crystal	symmetry	method	magnetic moment [μB/atom]
SrAg2F4	P4/mmm	r2SCAN+rVV10	0.00